DFT results

HISS run on alpha-quartz silica, point defect F_i, total magnetic moment 0 μB for q = +1 and 1 μB for q = 0, metastable configuration at q = 0 (remark: the same atoms are lower as another defect) finished: total mass-weighted distortion ΔQ (+1/0) = 3.19 amu^½ Å, largest atom displacement on changing charge state, +1/0 = 0.32 Å
r²SCAN ΔSCF on r²SCAN+rVV10 geometries run on bare monoclinic HfO2(001), Si atom (bonded to N and 3 C) of intact adsorbed SiMe3(NMe2), coverage 0.95 per nm² (remark: its lab check passed, but had no case like this; the surface is metastable, as it has a lower form; a bond of the surface opens) finished: Si 2p3/2 binding energy (referenced to the vacuum level of the adsorbate-free surface, calibrated to one measured line) = 106.53 eV